DFT results

With GGA-PBEsol, we obtain for cubic RuSi (space group P213, #198) (at the lattice parameters of CoSi) a bulk modulus of 571 GPa.
Measurements on unstrained ZnS (sphalerite, F-43m) find a band gap of 3.6 eV (at Γ). With PBE+D3(BJ), we obtain for zinc-blende ZnS (space group F-43m) (+1.5% biaxial strain in the (110) plane) a computed band gap E_g of 2.04 eV.
Calculations on Pd4GeTi (space group P-6m2) (at 3 GPa) with GGA-PBEsol yield a cell volume per atom of 14.5 Å³/atom.
Calculations on orthorhombic LiAgS (space group Cmcm, #63) with DFT-LDA (remark: without LO-TO splitting) yield a highest optical phonon frequency at Γ of 420 1/cm.
Calculations on monoclinic Ge3SiO8 (space group P2/m, #10) (+0.8% [001] uniaxial strain) with rigid-ion Morse (force field) yield an energy difference ΔE with respect to the unstrained lattice of 0.646 meV/atom and a uniaxial stress (tension positive) of 2.780 GPa.
With Tersoff (force field), we obtain for monoclinic Ge2Si3 (space group C2/m, #12) (+1% isotropic strain within the (001) plane) an energy difference ΔE with respect to the unstrained lattice of 2.206 meV/atom and a ⟨σ_∥⟩ (tension positive) of 1.656 GPa.
Calculations on orthorhombic ZrHf3O8 (space group Amm2, #38) (-0.8% [100] uniaxial strain) with r2SCAN+rVV10 (remark: doubtful) yield a hole effective mass m_h* harmonically averaged over directions of 1.155 m_0.
With PET-OMAD-S (machine-learned potential), we obtain for Cd3B2Pb3C2 (space group P-6m2) a c44 of 22.49 GPa, a ν_H of 0.352, a speed of sound (longitudinal, polycrystalline) of 3.421 km s⁻¹, a v_t (polycrystal) of 1.635 km s⁻¹ and a Debye temperature derived from elastic moduli of 204.7 K.